- PdPtCuSn [I-4m2]: DFT (r2SCAN) palladium 4d density of states at the Fermi energy per eV per palladium atom 0.26, platinum 5d density of states at the Fermi energy per eV per platinum atom 0.26, copper 3d density of states at the Fermi energy per eV per copper atom 0.096, tin 5s density of states at the Fermi energy per eV per tin atom 0.065, tin 5p density of states at the Fermi energy per eV per tin atom 0.39
- intermetallic Ba2Ga3Al4Sn [P-4m2, tetragonal]: DFT (r2SCAN) barium 5d density of states at the Fermi energy per eV per barium atom 0.20, gallium 4s density of states at the Fermi energy per eV per gallium atom 0.034, gallium 4p density of states at the Fermi energy per eV per gallium atom 0.19, aluminum 3p density of states at the Fermi energy per eV per aluminum atom 0.16, tin 5s density of states at the Fermi energy per eV per tin atom 0.080, tin 5p density of states at the Fermi energy per eV per tin atom 0.19